Relaxed structures from a DFT study of interstitial O near the interface of SiO2 on 4H-SiC(11-20)

They can include metastable forms and reference structures, such as a clean host or a free molecule. Learned potentials proposed many of the starting structures, and made any amorphous part.

A periodic cell (C80H4O58Si106, charge -1, net moment 1 μB), relaxed in r2SCAN:
248
Lattice="10.6618 0 0 0 10.0772 0 0.455 0.5969 26.1351" pbc="T T T"
C 8.098 2.102 0.517
Si 2.807 0.148 0.619
C 2.828 2.066 0.581
C 6.421 9.508 0.628
Si 8.121 0.203 0.711
Si 4.571 5.176 0.704
C 4.556 7.067 0.665
C 10.053 7.216 0.726
Si 6.347 7.612 0.659
Si 1.022 2.626 0.76
Si 6.329 2.717 0.758
C 0.937 4.524 0.77
C 6.34 4.588 0.803
Si 9.924 5.346 0.768
C 1.088 9.506 0.752
Si 1.178 7.663 0.876
Si 9.022 2.724 2.124
Si 5.452 0.142 2.163
Si 0.129 0.169 2.216
Si 3.698 2.661 2.176
C 3.687 4.546 2.231
C 7.276 7.101 2.217
Si 3.723 7.706 2.246
Si 9.052 7.766 2.221
C 3.679 9.61 2.193
C 9.019 9.653 2.226
C 5.463 2.032 2.251
C 0.122 2.053 2.259
C 9.031 4.616 2.256
Si 1.915 5.158 2.278
Si 7.252 5.218 2.295
C 1.985 7.029 2.364
Si 2.804 0.165 3.741
C 2.796 2.057 3.734
C 8.136 2.086 3.712
C 6.362 9.613 3.723
Si 8.132 0.193 3.752
Si 1.015 2.679 3.787
Si 6.354 2.68 3.773
C 1.021 4.561 3.811
C 6.353 4.57 3.804
Si 4.581 5.196 3.773
Si 9.914 5.211 3.795
C 4.616 7.096 3.771
C 9.92 7.113 3.774
Si 1.04 7.717 3.815
Si 6.385 7.729 3.758
C 1.032 9.607 3.756
Si 0.138 0.169 5.3
Si 5.469 0.167 5.279
C 0.132 2.06 5.318
C 5.467 2.061 5.307
Si 3.688 2.684 5.284
Si 9.02 2.694 5.283
C 3.692 4.574 5.31
C 9.023 4.582 5.322
Si 1.917 5.204 5.333
Si 7.247 5.208 5.328
C 1.927 7.1 5.341
C 7.259 7.105 5.304
Si 3.705 7.724 5.303
Si 9.03 7.734 5.308
C 3.694 9.613 5.284
C 9.019 9.626 5.292
Si 2.804 0.172 6.827
Si 8.134 0.176 6.833
C 2.799 2.066 6.825
C 8.13 2.071 6.827
Si 6.353 2.69 6.847
Si 4.583 5.209 6.849
C 4.591 7.104 6.835
C 9.92 7.11 6.845
Si 6.366 7.731 6.839
C 1.026 9.62 6.84
C 6.358 9.619 6.823
Si 1.021 2.691 6.856
C 1.028 4.579 6.869
C 6.358 4.58 6.859
Si 9.915 5.214 6.855
Si 1.035 7.731 6.863
C 5.463 2.07 8.384
C 10.792 2.074 8.395
Si 3.685 2.693 8.369
Si 9.016 2.697 8.377
C 3.694 4.582 8.386
C 9.025 4.585 8.385
Si 1.919 5.215 8.408
Si 7.249 5.214 8.395
C 1.926 7.111 8.393
C 7.257 7.11 8.375
Si 3.702 7.732 8.371
Si 9.032 7.736 8.383
C 3.692 9.62 8.362
C 9.021 9.625 8.369
Si 5.468 10.252 8.369
Si 10.797 10.257 8.382
C 2.79 2.07 9.893
C 8.123 2.074 9.911
Si 1.016 2.703 9.944
Si 6.347 2.697 9.933
C 6.362 4.586 9.933
Si 4.585 5.215 9.929
Si 9.92 5.219 9.922
C 4.598 7.108 9.893
C 9.93 7.112 9.914
Si 1.039 7.741 9.93
Si 6.374 7.736 9.914
C 1.021 9.633 9.918
C 6.355 9.626 9.906
Si 2.799 10.254 9.901
Si 8.132 10.255 9.91
C 1.033 4.59 9.951
Si 3.668 2.699 11.429
C 7.289 7.115 11.44
Si 3.712 7.728 11.424
C 3.687 9.619 11.427
C 9.021 9.628 11.437
Si 5.452 10.262 11.445
C 5.442 2.079 11.47
C 10.776 2.1 11.495
Si 9.004 2.703 11.454
C 3.689 4.58 11.461
C 9.039 4.592 11.451
Si 1.925 5.232 11.504
Si 7.26 5.219 11.473
C 1.934 7.124 11.459
Si 9.061 7.742 11.46
Si 10.792 10.275 11.465
C 2.734 2.064 12.903
C 4.659 7.053 12.892
C 8.07 2.032 12.962
Si 6.326 2.706 13.03
C 6.358 4.589 13.015
Si 4.585 5.178 13.014
Si 9.958 5.258 12.998
C 9.963 7.132 13.002
Si 6.399 7.747 12.961
Si 1.082 7.774 13.02
C 1.009 9.65 12.994
C 6.324 9.635 12.968
Si 8.097 10.22 12.972
Si 2.776 10.263 12.955
Si 1.014 2.756 13.052
C 1.081 4.654 13.102
C 8.879 4.544 14.295
Si 3.562 2.624 14.436
Si 8.951 2.711 14.411
Si 3.857 7.721 14.378
C 3.753 9.568 14.411
C 10.714 2.078 14.547
Si 7.24 5.325 14.531
C 7.276 7.179 14.521
C 2.081 7.276 14.533
C 9.006 9.563 14.456
Si 10.705 10.258 14.501
C 5.353 2.063 14.556
C 3.721 4.527 14.6
Si 9.058 7.695 14.554
Si 5.471 10.246 14.553
Si 2.001 5.389 14.674
H 8.512 9.945 15.358
H 2.863 2.116 15.627
O 4.747 7.312 15.717
O 3.099 9.63 15.717
O 9.795 6.975 15.841
O 6.205 9.496 15.82
O 8.469 2.362 15.95
O 0.358 2.539 15.918
O 5.479 2.708 15.869
O 6.384 5.043 15.892
O 0.595 9.572 15.862
Si 4.955 4.285 16.026
O 1.13 5.164 16.017
Si 6.285 7.847 15.976
Si 1.854 8.552 15.97
Si 10.512 5.834 16.795
Si 9.71 2.951 16.858
O 9.523 4.552 17.014
O 1.906 7.832 17.344
O 6.904 7.477 17.424
O 4.28 4.539 17.458
O 10.888 6.39 18.224
O 9.781 2.283 18.296
Si 1.37 7.47 18.92
Si 7.004 8.102 18.937
Si 4.403 4.17 19.03
O 8.372 8.971 18.999
O 5.582 8.851 19.119
O 4.058 2.611 19.244
O 0.432 8.806 19.244
O 5.95 4.381 19.447
O 3.047 7.735 19.364
O 3.455 10.236 19.649
Si 9.31 2.176 19.834
O 3.428 5.066 19.92
Si 4.121 8.789 19.853
Si 9.708 9.216 19.922
O 7.741 2.52 19.981
Si 3.249 1.618 20.218
O 7.172 7.06 20.16
O 9.65 0.699 20.314
O 1.692 2.04 20.257
O 1.235 6.558 20.351
Si 6.833 3.689 20.613
O 10.118 3.171 20.813
Si 2.348 5.637 21.003
O 7.736 4.825 21.305
Si 0.942 2.921 21.38
O 4.466 8.525 21.428
O 9.614 8.497 21.363
Si 7.21 6.316 21.591
O 1.643 4.333 21.661
O 3.718 1.7 21.767
O 5.854 3.144 21.757
O 5.725 6.326 22.229
O 3.128 6.359 22.235
Si 4.432 7.276 22.44
Si 4.981 2.142 22.643
O 8.178 6.938 22.735
O 0.971 2.158 22.837
Si 8.976 8.34 22.809
O 5.855 0.853 23.017
O 7.938 9.511 23.2
Si 7.155 0.626 23.938
O 8.044 1.991 23.929
O 4.482 7.874 23.947
O 10.145 8.288 23.944
O 4.518 2.87 24.007
O 10.036 3.724 24.052
Si 0.845 3.059 24.17
O 2.204 3.957 24.365
O 7.591 4.538 24.43
Si 8.63 3.269 24.729
Si 3.64 3.635 25.104
Si 3.979 8.34 25.384
Si 10.311 8.973 25.386
O 6.46 10.472 25.413
O 4.316 5.067 25.525
Si 7.773 5.78 25.487
O 7.454 7.405 25.466
O 0.983 9.941 25.521
O 3.875 9.979 25.486
O 9.16 10.107 25.532
O 0.737 2.419 25.663
H 6.007 2.879 25.732
O 9.383 5.64 25.666
O 2.487 7.731 25.702
H 1.919 5.513 26.032

A periodic cell (C80H4O58Si106, charge +1, net moment 1 μB), relaxed in r2SCAN:
248
Lattice="10.6618 0 0 0 10.0772 0 0.455 0.5969 26.1351" pbc="T T T"
C 8.102 2.127 0.51
Si 2.801 0.175 0.619
C 2.821 2.095 0.583
C 4.55 7.094 0.649
Si 6.342 7.639 0.65
C 6.414 9.535 0.602
Si 8.117 0.226 0.699
Si 4.57 5.203 0.705
C 10.048 7.236 0.728
Si 1.017 2.65 0.761
Si 6.329 2.739 0.756
C 0.933 4.546 0.768
C 6.336 4.61 0.801
Si 9.921 5.367 0.768
C 1.084 9.529 0.751
Si 1.173 7.684 0.879
Si 9.021 2.744 2.123
Si 0.125 0.187 2.217
Si 5.448 0.165 2.153
C 5.463 2.053 2.249
Si 3.699 2.684 2.179
C 3.686 4.568 2.231
C 7.269 7.123 2.212
Si 3.719 7.728 2.241
Si 9.046 7.786 2.22
C 3.675 9.632 2.194
C 9.013 9.673 2.219
C 0.121 2.071 2.258
C 9.028 4.635 2.255
Si 1.913 5.178 2.276
Si 7.249 5.239 2.291
C 1.983 7.048 2.364
Si 2.804 0.182 3.746
Si 8.131 0.209 3.749
C 2.799 2.074 3.742
C 8.138 2.102 3.713
C 6.36 9.631 3.721
Si 1.017 2.695 3.787
Si 6.355 2.696 3.77
C 1.02 4.576 3.81
C 6.352 4.587 3.8
Si 4.581 5.213 3.77
Si 9.913 5.227 3.79
C 4.613 7.114 3.77
C 9.917 7.129 3.774
Si 1.038 7.734 3.814
Si 6.381 7.747 3.754
C 1.03 9.624 3.761
Si 0.14 0.182 5.304
Si 5.47 0.18 5.28
C 0.137 2.072 5.326
C 5.471 2.073 5.31
Si 3.692 2.696 5.293
Si 9.025 2.707 5.28
C 3.692 4.586 5.313
C 9.024 4.594 5.32
Si 1.918 5.216 5.327
Si 7.248 5.222 5.317
C 1.927 7.112 5.343
C 7.257 7.119 5.303
Si 3.704 7.738 5.302
Si 9.029 7.748 5.304
C 3.694 9.627 5.298
C 9.02 9.639 5.296
Si 2.808 0.18 6.843
Si 8.137 0.185 6.834
C 8.138 2.079 6.832
Si 6.36 2.699 6.839
Si 4.586 5.217 6.844
Si 9.919 5.223 6.845
C 4.591 7.114 6.844
C 9.921 7.119 6.847
Si 6.365 7.741 6.834
C 6.36 9.629 6.836
C 2.808 2.075 6.852
Si 1.03 2.699 6.86
C 1.031 4.587 6.867
C 6.36 4.588 6.851
Si 1.036 7.74 6.861
C 1.03 9.628 6.854
C 0.147 2.077 8.415
C 5.473 2.074 8.386
Si 3.695 2.695 8.396
Si 9.032 2.702 8.37
C 3.697 4.584 8.392
C 9.031 4.59 8.381
Si 1.924 5.218 8.394
Si 7.254 5.221 8.369
C 1.928 7.114 8.4
C 7.257 7.117 8.377
Si 3.702 7.738 8.374
Si 9.034 7.742 8.376
C 3.695 9.627 8.398
C 9.027 9.63 8.382
Si 5.472 10.258 8.381
Si 10.806 10.26 8.392
C 8.146 2.075 9.916
Si 6.365 2.697 9.906
C 1.041 4.587 9.94
C 6.367 4.588 9.908
Si 4.589 5.211 9.918
Si 9.931 5.219 9.903
C 4.596 7.111 9.911
C 9.933 7.114 9.916
Si 1.041 7.74 9.926
Si 6.373 7.747 9.904
C 1.03 9.63 9.944
C 6.358 9.632 9.939
Si 2.807 10.256 9.944
Si 8.142 10.257 9.917
C 2.813 2.069 9.962
Si 1.042 2.7 9.957
Si 9.054 2.695 11.438
C 9.044 4.585 11.435
Si 7.28 5.246 11.402
C 7.293 7.128 11.431
Si 3.704 7.734 11.428
Si 9.063 7.748 11.446
C 5.469 2.067 11.466
C 10.828 2.088 11.533
Si 3.691 2.679 11.516
C 3.69 4.561 11.466
Si 1.924 5.215 11.475
C 1.932 7.114 11.472
C 3.689 9.627 11.511
C 9.031 9.63 11.462
Si 5.462 10.252 11.487
Si 10.812 10.269 11.484
C 8.12 2.04 12.947
Si 6.443 2.774 12.86
C 6.397 4.618 12.917
C 4.655 7.037 12.899
C 1.056 4.617 13.047
Si 4.6 5.167 12.963
Si 9.929 5.224 12.957
C 9.947 7.112 13.002
Si 6.399 7.714 12.955
Si 1.057 7.767 13.002
C 1.021 9.641 13.037
C 6.335 9.604 13.037
Si 8.107 10.219 12.99
C 2.837 2.072 13.121
Si 1.036 2.712 13.12
Si 2.81 10.246 13.09
O 5.794 2.633 14.361
Si 8.942 2.712 14.435
Si 3.79 7.607 14.362
C 9.014 4.584 14.471
Si 7.261 5.21 14.456
C 7.262 7.069 14.505
C 2.015 7.215 14.544
Si 9.016 7.673 14.528
C 8.983 9.531 14.489
Si 10.692 10.206 14.532
C 10.667 2.016 14.613
C 3.666 4.671 14.59
Si 1.888 5.369 14.572
C 3.744 9.412 14.578
Si 5.503 9.982 14.685
Si 3.267 2.846 14.792
C 5.421 1.641 15.18
H 8.495 9.913 15.395
H 2.071 2.849 15.62
O 4.285 2.01 15.824
O 6.316 4.856 15.782
O 0.906 5.045 15.826
O 4.764 6.936 15.778
O 8.341 2.341 15.937
Si 9.961 5.289 15.93
O 9.674 6.907 15.864
O 3.122 9.335 15.916
O 0.597 9.495 15.888
O 10.87 2.378 16.039
Si 4.739 5.181 15.98
Si 6.396 7.6 16.038
Si 1.755 8.376 16.01
O 6.17 9.186 15.953
Si 9.55 2.781 16.96
O 9.51 4.408 17.222
O 1.587 7.536 17.364
O 4.271 4.844 17.458
O 6.957 7.221 17.498
O 9.54 2.034 18.348
Si 7.142 8.009 18.947
O 8.562 8.794 18.946
Si 4.506 4.352 18.995
Si 1.667 7.782 18.968
O 5.815 8.925 19.048
O 3.862 2.91 19.218
O 3.226 8.122 19.187
O 6.082 4.304 19.324
O 0.556 8.899 19.336
O 3.865 10.504 19.586
Si 4.397 9.023 19.823
Si 9.247 2.08 19.937
O 1.382 6.469 19.872
O 3.771 5.399 19.955
Si 9.764 9.165 20
Si 3.296 1.769 20.204
O 1.688 1.915 20.236
O 7.703 2.435 20.189
O 7.168 7.057 20.227
O 9.597 0.614 20.461
Si 6.824 3.698 20.645
O 10.153 3.154 20.723
Si 2.448 5.7 20.836
Si 0.983 2.926 21.293
O 7.709 4.841 21.343
O 1.752 4.349 21.358
O 9.664 8.352 21.381
O 4.586 8.605 21.37
O 5.732 3.284 21.733
Si 7.151 6.315 21.665
O 3.692 1.812 21.769
O 2.98 6.609 22.072
O 5.629 6.335 22.223
Si 4.387 7.363 22.396
Si 4.968 2.217 22.656
O 1.006 2.279 22.785
O 8.101 6.967 22.794
Si 8.963 8.336 22.834
O 5.89 0.941 22.954
O 7.961 9.565 23.126
Si 7.173 0.668 23.905
O 8.068 2.027 23.911
O 4.403 7.94 23.897
O 4.518 2.89 24.039
O 10.037 3.769 24.03
O 10.133 8.294 23.955
Si 0.853 3.128 24.155
O 2.217 4.022 24.326
O 7.589 4.566 24.424
Si 8.639 3.305 24.73
Si 3.63 3.676 25.117
Si 3.961 8.373 25.376
Si 10.305 8.993 25.397
O 6.466 10.482 25.368
O 4.314 5.105 25.52
Si 7.77 5.804 25.49
O 7.452 7.43 25.459
O 0.971 9.969 25.522
O 3.871 10.011 25.481
O 9.149 10.126 25.515
O 0.755 2.462 25.634
H 6.01 2.891 25.732
O 9.38 5.659 25.665
O 2.475 7.757 25.698
H 1.916 5.538 26.032

A periodic cell (C80H4O58Si106, charge +1, net moment 1 μB), relaxed in r2SCAN:
248
Lattice="10.6618 0 0 0 10.0772 0 0.455 0.5969 26.1351" pbc="T T T"
C 8.102 2.125 0.516
Si 2.802 0.173 0.623
C 2.821 2.092 0.587
C 6.417 9.532 0.602
Si 8.119 0.223 0.701
Si 4.571 5.201 0.715
C 4.553 7.091 0.66
C 10.052 7.231 0.731
Si 6.344 7.636 0.654
Si 1.017 2.644 0.763
Si 6.329 2.735 0.761
C 0.932 4.54 0.774
C 6.335 4.607 0.809
Si 9.921 5.363 0.775
C 1.086 9.524 0.752
Si 1.177 7.679 0.879
Si 9.021 2.737 2.126
Si 0.125 0.179 2.216
Si 5.448 0.158 2.152
Si 3.698 2.678 2.182
C 3.685 4.561 2.238
C 7.272 7.116 2.215
Si 3.72 7.721 2.247
Si 9.048 7.779 2.222
C 3.675 9.626 2.195
C 9.013 9.666 2.22
C 5.462 2.046 2.253
C 0.119 2.063 2.258
C 9.027 4.628 2.262
Si 1.912 5.17 2.281
Si 7.25 5.232 2.299
C 1.984 7.04 2.366
Si 2.803 0.172 3.744
Si 8.13 0.199 3.748
C 2.796 2.064 3.742
C 8.136 2.092 3.715
C 6.359 9.62 3.718
Si 1.015 2.684 3.787
Si 6.353 2.686 3.774
C 1.019 4.566 3.815
C 6.351 4.576 3.809
Si 4.58 5.203 3.777
Si 9.912 5.217 3.796
C 4.614 7.103 3.774
C 9.918 7.118 3.777
Si 1.038 7.723 3.815
Si 6.382 7.736 3.755
C 1.03 9.613 3.76
Si 0.138 0.168 5.3
Si 5.468 0.166 5.274
C 0.133 2.059 5.324
C 5.467 2.059 5.312
Si 3.689 2.683 5.29
Si 9.021 2.693 5.281
C 3.691 4.573 5.319
C 9.022 4.58 5.327
Si 1.917 5.203 5.332
Si 7.246 5.207 5.327
C 1.926 7.099 5.345
C 7.257 7.104 5.305
Si 3.703 7.724 5.303
Si 9.028 7.734 5.306
C 3.693 9.613 5.292
C 9.018 9.624 5.293
Si 2.805 0.164 6.832
Si 8.135 0.168 6.828
C 2.802 2.059 6.843
C 8.133 2.062 6.832
Si 6.355 2.681 6.844
C 4.589 7.096 6.844
C 9.919 7.102 6.849
Si 6.364 7.722 6.834
C 1.027 9.612 6.847
C 6.358 9.61 6.825
Si 1.025 2.683 6.856
C 1.028 4.571 6.873
C 6.357 4.57 6.866
Si 4.583 5.201 6.852
Si 9.915 5.206 6.853
Si 1.034 7.724 6.861
C 5.465 2.05 8.39
C 10.799 2.059 8.408
Si 3.688 2.678 8.382
Si 9.023 2.682 8.37
C 3.694 4.566 8.401
C 9.026 4.569 8.392
Si 1.92 5.202 8.401
Si 7.251 5.198 8.388
C 1.925 7.097 8.4
C 7.256 7.092 8.378
Si 3.7 7.717 8.372
Si 9.032 7.72 8.377
C 3.692 9.606 8.381
C 9.024 9.609 8.373
Si 5.469 10.232 8.363
Si 10.801 10.242 8.382
C 2.802 2.052 9.934
C 8.13 2.051 9.917
Si 1.029 2.685 9.945
Si 6.355 2.672 9.913
C 6.359 4.556 9.938
Si 4.583 5.193 9.934
Si 9.921 5.199 9.916
C 4.594 7.087 9.909
C 9.931 7.091 9.918
Si 1.04 7.722 9.927
Si 6.372 7.705 9.906
C 1.026 9.614 9.93
C 6.359 9.597 9.909
Si 2.801 10.235 9.916
Si 8.137 10.231 9.903
C 1.035 4.571 9.951
Si 9.032 2.678 11.435
C 7.289 7.062 11.441
Si 3.707 7.703 11.432
C 9.03 9.6 11.44
Si 5.455 10.215 11.432
C 5.448 2.035 11.478
C 10.795 2.072 11.511
Si 3.672 2.677 11.472
C 3.693 4.553 11.489
C 9.038 4.561 11.46
Si 1.924 5.207 11.487
Si 7.259 5.171 11.458
C 1.932 7.101 11.47
Si 9.062 7.712 11.451
C 3.685 9.601 11.469
Si 10.803 10.249 11.466
Si 6.413 2.644 12.92
C 4.655 7.02 12.911
Si 6.4 7.683 12.942
C 6.352 9.566 12.943
C 8.117 2.015 12.962
C 2.761 2.055 12.999
Si 4.578 5.146 13.033
Si 9.941 5.226 12.977
C 9.958 7.107 13.009
Si 1.074 7.759 13.012
C 1.014 9.633 13.017
Si 2.786 10.245 13.007
Si 8.124 10.187 12.963
Si 0.996 2.726 13.073
C 6.351 4.5 13.054
C 1.073 4.628 13.071
O 5.847 1.734 14.42
Si 8.949 2.723 14.441
Si 3.867 7.679 14.405
C 9.021 4.598 14.485
Si 7.272 5.259 14.517
C 7.259 7.118 14.506
C 2.072 7.258 14.547
Si 9.019 7.682 14.532
C 3.763 9.548 14.489
C 8.995 9.537 14.469
Si 5.537 10.088 14.506
Si 10.698 10.217 14.518
C 10.676 2.031 14.595
Si 3.232 2.746 14.629
Si 1.945 5.395 14.623
C 3.68 4.593 14.66
C 4.774 2.106 15.393
H 8.502 9.927 15.367
H 2.241 2.515 15.683
O 4.766 7.25 15.746
O 6.247 9.433 15.811
O 3.102 9.52 15.804
O 8.361 2.347 15.944
O 6.394 4.949 15.864
O 0.932 5.074 15.852
Si 9.983 5.307 15.939
O 9.684 6.919 15.866
O 0.588 9.515 15.882
O 10.894 2.425 16.011
Si 6.318 7.782 15.99
Si 1.807 8.455 15.984
Si 4.859 4.523 16.144
O 5.177 2.849 16.384
Si 9.577 2.8 16.959
O 9.532 4.422 17.228
O 6.946 7.464 17.443
O 1.676 7.643 17.357
O 4.299 4.999 17.56
O 9.58 2.052 18.348
Si 7.161 8.134 18.931
Si 1.726 7.846 18.966
O 8.6 8.889 18.963
Si 4.518 4.428 19.068
O 5.856 9.074 19.12
O 3.888 2.967 19.23
O 3.29 8.148 19.219
O 0.608 8.959 19.341
O 6.097 4.35 19.367
O 3.807 0.476 19.585
Si 9.275 2.124 19.937
O 1.413 6.524 19.853
Si 4.416 9.104 19.856
Si 9.816 9.227 20.008
O 3.785 5.425 20.07
Si 3.296 1.838 20.21
O 1.694 2.027 20.234
O 7.728 2.471 20.182
O 7.184 7.107 20.163
O 9.659 0.675 20.486
O 10.15 3.227 20.717
Si 6.856 3.731 20.666
Si 2.435 5.776 20.879
Si 0.974 3.009 21.304
O 7.729 4.898 21.337
O 1.708 4.448 21.418
O 9.71 8.4 21.381
O 4.586 8.704 21.41
Si 7.155 6.378 21.61
O 3.708 1.867 21.769
O 5.788 3.302 21.771
O 2.962 6.71 22.098
O 5.629 6.401 22.163
Si 4.396 7.429 22.396
Si 4.988 2.24 22.666
O 1.003 2.317 22.776
O 8.095 7.02 22.753
Si 8.981 8.368 22.82
O 5.889 0.949 22.963
O 7.985 9.599 23.117
Si 7.178 0.68 23.906
O 8.068 2.04 23.919
O 4.446 7.95 23.917
O 10.038 3.783 24.045
O 10.134 8.294 23.957
O 4.527 2.901 24.051
Si 0.855 3.142 24.16
O 2.221 4.03 24.339
O 7.587 4.573 24.429
Si 8.639 3.314 24.738
Si 3.632 3.679 25.126
Si 3.972 8.375 25.386
Si 10.307 8.99 25.398
O 6.473 10.479 25.369
O 4.313 5.108 25.531
Si 7.766 5.805 25.498
O 7.45 7.429 25.462
O 0.976 9.962 25.524
O 3.878 10.012 25.488
O 9.155 10.125 25.519
O 0.758 2.458 25.632
H 6.011 2.889 25.736
O 9.376 5.658 25.676
O 2.484 7.755 25.699
H 1.915 5.535 26.039

A periodic cell (C80H4O58Si106, charge +1, net moment 1 μB), relaxed in r2SCAN:
248
Lattice="10.6618 0 0 0 10.0772 0 0.455 0.5969 26.1351" pbc="T T T"
C 8.106 2.128 0.512
Si 2.806 0.177 0.614
C 2.828 2.099 0.576
C 6.422 9.535 0.616
Si 8.122 0.228 0.705
Si 4.575 5.209 0.708
C 4.555 7.098 0.655
C 10.052 7.24 0.733
Si 6.347 7.641 0.658
Si 1.025 2.655 0.761
Si 6.334 2.742 0.755
C 0.938 4.55 0.768
C 6.34 4.614 0.802
Si 9.925 5.371 0.769
C 1.088 9.533 0.75
Si 1.177 7.689 0.881
Si 9.025 2.748 2.121
Si 0.129 0.192 2.216
Si 5.451 0.169 2.156
C 5.466 2.057 2.247
Si 3.702 2.688 2.172
C 3.689 4.572 2.231
C 7.274 7.126 2.218
Si 3.722 7.733 2.243
Si 9.05 7.79 2.224
C 3.677 9.636 2.192
C 9.018 9.677 2.224
C 0.124 2.075 2.256
C 9.031 4.639 2.256
Si 1.916 5.183 2.276
Si 7.253 5.242 2.293
C 1.986 7.053 2.367
Si 2.804 0.187 3.741
C 2.798 2.079 3.731
C 8.138 2.107 3.711
C 6.361 9.635 3.724
Si 8.132 0.215 3.75
Si 1.017 2.7 3.783
Si 6.356 2.702 3.765
C 1.021 4.582 3.81
C 6.353 4.591 3.802
Si 4.582 5.219 3.769
Si 9.915 5.233 3.792
C 4.615 7.119 3.772
C 9.919 7.134 3.779
Si 1.039 7.739 3.815
Si 6.383 7.751 3.757
C 1.031 9.629 3.761
Si 0.138 0.188 5.301
Si 5.469 0.186 5.279
C 0.133 2.078 5.319
C 5.468 2.079 5.299
Si 3.689 2.703 5.276
Si 9.022 2.713 5.277
C 3.692 4.593 5.31
C 9.024 4.6 5.322
Si 1.918 5.223 5.326
Si 7.248 5.229 5.318
C 1.926 7.119 5.346
C 7.257 7.125 5.308
Si 3.703 7.744 5.302
Si 9.028 7.754 5.308
C 3.693 9.632 5.293
C 9.018 9.645 5.299
Si 2.804 0.186 6.832
Si 8.133 0.192 6.835
C 2.798 2.081 6.823
C 8.131 2.087 6.829
Si 1.022 2.706 6.848
Si 6.354 2.707 6.825
Si 4.584 5.226 6.84
Si 9.916 5.231 6.848
C 4.589 7.121 6.844
Si 6.364 7.748 6.837
C 6.357 9.635 6.838
C 1.028 4.594 6.866
C 6.358 4.596 6.853
C 9.918 7.127 6.853
Si 1.033 7.747 6.863
C 1.026 9.635 6.852
C 5.46 2.081 8.361
C 10.792 2.084 8.398
Si 3.683 2.705 8.352
Si 9.02 2.711 8.367
C 3.694 4.593 8.386
C 9.027 4.599 8.386
Si 1.919 5.227 8.393
Si 7.252 5.234 8.372
C 1.923 7.123 8.403
C 7.254 7.127 8.384
Si 3.699 7.744 8.373
Si 9.03 7.75 8.383
C 3.69 9.632 8.387
C 9.019 9.639 8.387
Si 5.466 10.264 8.38
Si 10.797 10.267 8.388
C 2.783 2.075 9.888
C 8.124 2.084 9.915
Si 1.01 2.709 9.934
Si 6.352 2.709 9.87
C 1.033 4.595 9.942
C 6.367 4.6 9.912
Si 4.59 5.228 9.912
Si 9.922 5.23 9.912
C 4.595 7.12 9.91
C 9.924 7.125 9.928
Si 1.036 7.748 9.932
Si 6.37 7.752 9.915
C 1.018 9.64 9.943
C 6.353 9.638 9.947
Si 2.797 10.258 9.923
Si 8.132 10.264 9.924
C 5.441 2.081 11.396
Si 3.664 2.703 11.389
Si 9.002 2.712 11.447
Si 7.27 5.252 11.424
Si 3.707 7.732 11.436
C 10.768 2.095 11.511
C 3.698 4.582 11.462
C 9.038 4.599 11.453
Si 1.929 5.23 11.472
C 1.932 7.122 11.471
C 7.28 7.141 11.458
Si 9.057 7.757 11.467
C 3.689 9.623 11.485
C 9.012 9.644 11.478
Si 5.453 10.259 11.494
Si 10.795 10.271 11.487
Si 6.36 2.768 12.813
C 2.741 2.052 12.888
C 4.646 7.058 12.921
C 8.046 2.059 13.01
Si 1.001 2.737 13.048
C 6.382 4.596 12.958
Si 4.601 5.192 12.994
Si 9.953 5.243 12.97
C 9.955 7.125 13.019
Si 6.387 7.738 12.993
Si 1.077 7.76 13.021
C 1.024 9.636 13.033
Si 2.803 10.238 13.036
Si 8.086 10.229 13.018
C 1.087 4.635 13.054
C 6.305 9.654 13.093
O 5.231 2.335 14.085
Si 3.499 2.715 14.356
Si 3.866 7.667 14.442
Si 8.973 2.73 14.456
C 9.049 4.599 14.479
Si 7.297 5.235 14.463
C 7.262 7.082 14.528
C 8.99 9.55 14.495
Si 10.706 10.211 14.529
C 10.723 2.033 14.577
C 3.713 4.521 14.625
Si 1.968 5.358 14.611
C 2.075 7.228 14.55
Si 9.015 7.687 14.551
C 3.767 9.534 14.584
Si 5.547 10.061 14.827
C 5.705 1.775 15.362
H 8.515 9.925 15.41
H 3.075 1.983 15.553
O 6.427 4.777 15.779
O 0.955 5.063 15.839
O 4.751 7.128 15.752
Si 10.008 5.309 15.936
O 9.699 6.919 15.874
O 3.078 9.449 15.887
O 0.578 9.481 15.887
O 8.477 2.331 15.983
O 0.362 2.443 15.974
Si 1.776 8.396 16.008
O 6.269 9.224 16.013
Si 4.93 4.266 16.089
Si 6.311 7.592 16.058
O 5.281 2.575 16.33
Si 9.72 2.792 16.959
O 9.607 4.41 17.233
O 1.623 7.566 17.369
O 4.33 4.724 17.485
O 6.932 7.184 17.499
O 9.744 2.03 18.341
Si 7.142 7.96 18.939
O 8.567 8.745 18.942
Si 1.678 7.785 18.976
Si 4.531 4.337 19.051
O 5.83 8.897 19.065
O 3.226 8.134 19.228
O 3.892 2.903 19.317
O 0.556 8.89 19.34
O 6.107 4.324 19.367
O 3.919 10.499 19.634
Si 9.315 2.072 19.902
O 3.78 5.423 19.948
O 1.388 6.465 19.874
Si 4.424 9.004 19.851
Si 9.758 9.141 19.994
O 7.77 2.465 20.076
O 7.175 7.019 20.233
Si 3.32 1.742 20.265
O 1.71 1.876 20.27
O 9.58 0.595 20.44
Si 6.88 3.674 20.641
O 10.183 3.135 20.743
Si 2.456 5.7 20.837
Si 1.012 2.91 21.309
O 1.783 4.334 21.353
O 7.739 4.812 21.38
O 9.667 8.343 21.385
O 4.621 8.579 21.393
O 5.802 3.189 21.713
Si 7.163 6.288 21.675
O 3.693 1.793 21.833
O 2.989 6.596 22.081
O 5.639 6.295 22.238
Si 4.405 7.335 22.41
Si 4.997 2.195 22.679
O 1.022 2.271 22.803
O 8.102 6.959 22.805
Si 8.969 8.326 22.838
O 5.886 0.904 22.995
O 7.975 9.557 23.137
Si 7.187 0.654 23.924
O 8.067 2.023 23.917
O 4.418 7.916 23.91
O 4.56 2.928 24.036
O 10.042 3.766 24.033
O 10.139 8.287 23.961
Si 0.861 3.128 24.163
O 2.227 4.021 24.328
O 7.594 4.565 24.429
Si 8.643 3.302 24.731
Si 3.644 3.683 25.114
Si 3.967 8.37 25.38
Si 10.308 8.994 25.399
O 6.474 10.479 25.386
O 4.315 5.116 25.524
Si 7.775 5.807 25.491
O 7.457 7.433 25.467
O 0.973 9.971 25.523
O 3.876 10.009 25.478
O 9.151 10.126 25.519
O 0.759 2.464 25.64
H 6.017 2.895 25.731
O 9.386 5.663 25.665
O 2.479 7.759 25.702
H 1.921 5.543 26.033
